First-principles data

a single Ru adatom on monolayer MoTe2
functional: r²SCAN+rVV10
remark: the adatom is metastable, as it's lower once it enters or rearranges the surface
minimum adatom–Te distance in the ground-state adsorption geometry: 2.50 Å
perpendicular height over the clean surface's highest atom, in the most favorable site: 1.18 Å
Bader charge at the lowest-energy site: -0.09 e
size of the adatom's Hirshfeld spin moment at its lowest-energy binding site: 1.33 Bohr magnetons

gaseous IrH2Cl2, name: dichlorodihydridoiridium
functional: binary-encounter-Bethe (BEB) theory on G0W0 levels//ωB97X-D3(BJ)
remark: not checked against measurements
⟨σ_ion v⟩ for Maxwellian electrons at kT_e = 2 eV: 3.7e-16 m³/s
⟨σ_ion v⟩ for Maxwellian electrons at kT_e = 3 eV: 3.1e-15 m³/s
⟨σ_ion v⟩ for Maxwellian electrons at kT_e = 5 eV: 2e-14 m³/s
⟨σ_ion v⟩ for Maxwellian electrons at kT_e = 10 eV: 1e-13 m³/s

the reaction CH2N* → CH2* + N* on Al/Cu-terminated θ-CuAl2(101)
functional: harmonic transition-state theory on r²SCAN+rVV10//rev-vdW-DF2
remark: the same calculation in rev-vdW-DF2 missed its lab check on barriers
log10(k_f/s⁻¹) at 200 °C: -0.3
log10(k_f/s⁻¹) at 300 °C: 2.2
log10(k_f/s⁻¹) at 400 °C: 3.9

initially bare (1-102) surface of α-Al2O3 after O → 2 F exchange at 6.6 O sites per nm², reaction O(surface) + F2(g) → 2 F(surface) + 1/2 O2(g), 1.22 nm² cell
functional: RPBE//r²SCAN+rVV10
remark: not checked against measurements; a rebuilt layer, which a real surface needn't reach
integral reaction energy at this coverage, averaged from zero coverage: -4.85 eV

(100)-oriented Si0.5Ge0.5 with a bare surface (tilted dimers, p(2×2) superstructure), surface Si atom (bonded to 3 Si and Ge, and to Ru of the adsorbate; 1.7 Å below the adsorbate-free surface's top heavy atom) beside intact adsorbed Ru(EtCp)2, coverage 0.82 per nm²
functional: r²SCAN on r²SCAN+rVV10 geometries
remark: one random arrangement of the alloy; partly dissociated, with a bond stretched by over 18%
ground-state Bader charge of Si: -0.10 e
q_Bader(Si) with the core hole (hole charge included): -1.14 e

tetragonal strontium titanium trioxide in I4/mcm, Ti-site Cr, charge -1, spin 3/2, about C1 symmetry, nucleus: Cr with 6 O at 1.97 to 1.99 Å, part of the defect and with the most spin
functional: HSE06
remark: some of the distortion may be the host's own; its structure isn't quite that of the measured centre
integrated spin magnetization in the atom's Voronoi volume: 2.761 electrons
s contribution to the site's PAW-sphere spin magnetisation: 0.020 electrons
site-projected net spin of p character (PAW sphere): 0.026 electrons
d-orbital spin population in the atom's PAW sphere: 2.740 electrons

gallium mononitride, pair made of a vacancy on the Ga sublattice and N-site S, charge +1, C3v symmetry, atom: the defect's S, with 3 Ga as neighbours
functional: r2SCAN
remark: the ground state's spin is unsure
largest eigenvalue of the on-site force-constant matrix (all other atoms held fixed): 12.8 eV/Å²
middle eigenvalue of the on-site force-constant matrix with all other atoms held fixed: 12.7 eV/Å²
on-site force constant along the softest direction (all other atoms fixed): 8.11 eV/Å²

a-ZnSnO3, one Ne atom
functional: r²SCAN+rVV10
remark: not checked against measurements; a learned potential made the glass; in some cells the energy may include a settling of the glass, or a lower site may be missing
E_sol (most stable site, vs. free gas, < 0 if bound, median of 3 cells): 0.45 eV
zero-point-corrected solution energy at the lowest-energy site (gas-phase reference, negative when bound, median over 3 cells): 0.49 eV